DFT results

- AgCoHf4 (F-43m, #216): r²SCAN cell volume per atom 19.2 Å³/atom
- (110) InAgTe2 surface (I-42d, #122): r²SCAN+rVV10 valence band maximum below the vacuum level 5.38 eV
- Cu2OsHf3 (P-3m1, #164): r²SCAN E_f -0.36 eV/atom
- IrSnSe (Pbca, #61): HSE06 computed electronic band gap 1.22 eV
- Rb2SbBr5 (Pnma, #62): r²SCAN+rVV10 computed electronic band gap 2.47 eV
- (110) cubic Laves phase W2Zr surface: r²SCAN specific surface energy 3.19 J/m²
- (210) RhLuGe surface (Pnma, #62): r²SCAN+rVV10 specific surface energy 1.82 J/m²
- (11-1) RhAl7Y24O48 surface (P1, #1): r²SCAN specific surface energy 1.13 J/m²